{"compound": "transfer of one hydrogen atom from NH₃* to the surface, leaving NH₂*, on Ir(211) initially covered with 1.6 Cp rings/nm²", "system": "cell cross-section 1.82 nm^2", "method": "RPBE//rev-vdW-DF2", "activation barrier relative to the adsorbed reactant [eV]": 1.02, "activation energy of the reverse reaction from the separately adsorbed products [eV]": 1.62}
{"compound": "reaction SiH3N(CH3)2* → N(CH3)2* + SiH3* on Si-terminated tetragonal MoSi2(112) precovered with 3.6 (Cp) per nm²", "system": "cell cross-section 1.65 nm^2", "method": "rev-vdW-DF2", "remark": "this method missed its lab check on clean surfaces' barriers; the layer rearranges into a higher form than its reference, and a lower one may exist; the search may have missed a lower arrangement of the layer", "activation barrier relative to the adsorbed reactant [eV]": 1.45, "TS energy vs. gas-phase reactant [eV]": 1.07}
{"compound": "reaction Rh(C2H4)2(acac)* → Rh(CH3C(O)CHC(CH2)O)(C2H4)2* + H* on Rh(111) precovered with 10.2 Si per nm²", "system": "1.57 nm² cell, acac: acetylacetonate", "method": "RPBE//rev-vdW-DF2", "remark": "the surface itself rearranges; a bond is so stretched that an adsorbate may be little more than its pieces; an adsorbed state may be short-lived", "activation barrier relative to the adsorbed reactant [eV]": 1.18}
{"compound": "reaction HCN* → CH* + N* on Si-terminated NbSi₂(10-12) precovered with 2.0 N per nm²", "system": "cell cross-section 1.53 nm^2", "method": "rev-vdW-DF2", "remark": "this method missed its lab check on clean surfaces' barriers; the surface itself rearranges; the search may have missed a lower arrangement of the layer", "activation barrier relative to the adsorbed reactant [eV]": 1.02, "activation energy of the reverse reaction from the separately adsorbed products [eV]": 1.72, "change in transition-state energy from the clean surface, with both energies relative to the gas [eV]": 0.16}
{"compound": "SiH₃Cl* → SiH₃* + Cl* step on Co/Si-terminated CoSi(100) carrying 0.6 preadsorbed 1,4-diisopropyl-1,4-diazabutadiene (iPr-dad) ligands per nm²", "system": "1.56 nm² cell, iPr-dad: 1,4-diisopropyl-1,4-diazabutadiene", "method": "RPBE//rev-vdW-DF2", "remark": "it may split as it lands", "activation barrier relative to the adsorbed reactant [eV]": 0.49}
{"compound": "PCH₃* → CH₃* + P* on θ-CuAl₂(101) (Al/Cu-terminated)", "method": "rev-vdW-DF2", "remark": "this method missed its lab check", "activation barrier relative to the adsorbed reactant [eV]": 1.11}
{"compound": "O atom transfer from adsorbed CH₃CO to the Al-terminated NiAl(100) surface, leaving CH₃C*", "method": "optB88-vdW//rev-vdW-DF2", "remark": "the same calculation in rev-vdW-DF2 missed its lab check", "activation barrier relative to the adsorbed reactant [eV]": 0.30}
{"compound": "reaction AlH(N(CH₃)₂)2* → AlH(N(CH₃)₂)* + N(CH₃)₂* on Al/Ru-terminated RuAl(110)", "method": "r2SCAN+rVV10//rev-vdW-DF2", "remark": "the same calculation in rev-vdW-DF2 missed its lab check; the slab's lower magnetic state isn't used", "activation barrier relative to the adsorbed reactant [eV]": 0.61, "TS energy vs. gas-phase reactant [eV]": -3.31}
{"compound": "reaction SiCl* → Cl* + Si* on Ru/Si-terminated CsCl-type RuSi(110) precovered with 6.2 P per nm²", "system": "cell cross-section 0.97 nm^2", "method": "rev-vdW-DF2", "remark": "this method missed its lab check on clean surfaces' barriers; the barrier may be too high, as the path starts above the reactants' lowest state; the surface itself rearranges", "activation barrier relative to the adsorbed reactant [eV]": 0.71, "change in transition-state energy from the clean surface, with both energies relative to the gas [eV]": 0.31}
{"compound": "reaction HfH(cyclo[CCHCHCHCH])Cp(NH)Cl* → HfHCp(NH)Cl* + cyclo[CCHCHCHCH]* on Hf/N-terminated HfN(100)", "method": "rev-vdW-DF2", "remark": "this method missed its lab check; the saddle has no imaginary mode on a rigid slab", "activation barrier relative to the adsorbed reactant [eV]": 1.72}
{"compound": "PF(a) → F(a) + P(a) dissociation step on the Al-terminated Ni₂Al₃(10-11) facet", "method": "r2SCAN+rVV10//rev-vdW-DF2", "remark": "the same calculation in rev-vdW-DF2 missed its lab check", "activation barrier relative to the adsorbed reactant [eV]": 0.47}
{"compound": "Al(C₂H₅)₃Br* splitting into Al(C₂H₅)₂Br* and C₂H₅* on the (110) facet of D0₂₃-ZrAl₃, Al-terminated", "method": "RPBE//rev-vdW-DF2", "activation barrier relative to the adsorbed reactant [eV]": 0.38}